The reaction N-Hf(NEtMe)3* + N2H4 → N-Hf(NEtMe)2(NHNH2)* + HNEtMe (co-reactant's ligand exchange; following N-H* + Hf(NEtMe)4 → N-Hf(NEtMe)3* + HNEtMe; the grafted Hf is bonded to one NH and one NH2 of the surface) on (0001) surface of β-Si3N4 covered by 6.0 NH2 and 6.0 NH per nm² (1.50 nm² cell) was studied in transition-state theory on HSE06-D3(BJ)//r2SCAN+rVV10 (remark: r2SCAN+rVV10 missed its lab check on barriers; a higher saddle may lie on the way), where its log₁₀ of the first-order rate constant for reaction from the adsorbed state, in s⁻¹, at 100 °C equals 0.2, its log₁₀ of the first-order rate constant for reaction from the adsorbed state, in s⁻¹, at 200 °C equals 2.9, its log₁₀ of the first-order rate constant for reaction from the adsorbed state, in s⁻¹, at 300 °C equals 4.7 and its log₁₀ of the first-order rate constant for reaction from the adsorbed state, in s⁻¹, at 400 °C equals 6.0.
MnP-type ZrTe (Pnma) (r2SCAN structure, axes b < c < a) was studied in PBEsol + Boltzmann transport with a constant mean free path (remark: not checked against measurements), where its orbital contribution to the transverse MR ratio (3-axis avg., B·λ = 100 T·nm) equals 2.3 %, its orbital contribution to the transverse MR ratio (3-axis avg., B·λ = 1000 T·nm) equals 74 %, its orbital LMR at B × MFP = 100 T nm (mean of three axes) equals 1.1 % and its orbital LMR at B × MFP = 1000 T nm (mean of three axes) equals 27 %.
Within GGA-PBEsol, Mo at a substitutional site (MoPt) in platinum (remark: this method missed its lab check) is found to have a principal value of the isotropic elastic dipole tensor, P (positive = expansive) of -0.5 eV.
Within HSE06 hybrid DFT, P on Ge's site next to interstitial O in diamond-cubic Ge (Fd-3m) (in its lowest form at each charge) is found to have a formation enthalpy change ΔHf of the defect (q = +1, EF = E_VBM) at -1.5% hydrostatic volumetric strain of 69 meV, a formation enthalpy change ΔHf of the defect (q = +1, EF = E_VBM) at +1.5% hydrostatic volumetric strain of -67 meV, a formation energy shift for q = +1 at EF = EV under -2% in-plane biaxial strain on (001), energetically preferred orientation of 211 meV, a formation energy shift for q = +1 at EF = EV under +2% in-plane biaxial strain on (001), energetically preferred orientation of 51 meV, an E_form(ε = -1%) − E_form(ε = 0), uniaxial σ ∥ [110], q = +1, EF = EV, lowest-energy orientation of 50 meV and an E_form(ε = +1%) − E_form(ε = 0), uniaxial σ ∥ [110], q = +1, EF = EV, lowest-energy orientation of -35 meV.
Within r2SCAN meta-GGA, an O atom (bonded to 2 Ga and 1 Zn; 3.03 Å from the defect) at an O vacancy (charge +2; the missing O was bonded to 2 Ga and 1 Zn; nearest metals Zn at 2.6 Å, Ga at 3.0 Å, Zn at 3.1 Å, Ga at 3.1 Å and In at 3.1 Å) in amorphous In-Ga-Zn oxide (In:Ga:Zn = 1:1:4) (remark: not checked against measurements; a learned potential made the glass; includes a lasting rearrangement of the glass; without the cell's charged background, about 0.2 eV higher per unit of positive charge; with the core hole its sign may differ) is found to have an initial-state oxygen 1s core-electron binding energy minus its mean value in the film without defects of 0.36 eV and a defect-induced initial-state shift in the O 1s binding energy of the same atom of 0.13 eV.
A vacant O site (VO) in alpha-aluminium oxide (net spin 1 μB at charge -1 and 0 μB at charge -2) was studied in HSE06 hybrid DFT (remark: one charge is never the lowest (negative U); such barriers missed their lab check, and real ones can be far lower), where its classical barrier for electron capture at charge state -1 (configuration-coordinate diagram) equals 0.24 eV and its Marcus electron-capture barrier, q = -1 equals 0.22 eV.
gaseous VBr (name: vanadium monobromide) was studied in ωB97M-V//ωB97X-D3(BJ) (remark: not a one-electron transition, so may not be a spectrum's first strong band), where its V 3d weight in the hole orbital created by vertical ionization equals 84 %, its Br 4p weight in the hole orbital created by vertical ionization equals 13 % and its RMS radius of the vertically ionized orbital equals 1.3 Å.
cubic tungsten (No. 229) (under a constant hydrostatic pressure of 4 GPa, in shear on (112) along [-1-11], other stresses relaxed, stress and strain counted from the hydrostatic state) was studied in r2SCAN meta-GGA, where its true (Cauchy) shear stress when sheared by 19.2% equals 19.4 GPa and its true (Cauchy) shear stress when sheared by 21% equals 18.8 GPa.